Calculated properties

Crystal, Symmetry, Case, Functional, "δ_IS (Np, rel. to NpAl2) [mm/s]"
NaNiNpS3, "Cmcm, orthorhombic", Np-237 Mossbauer data, r2SCAN, 5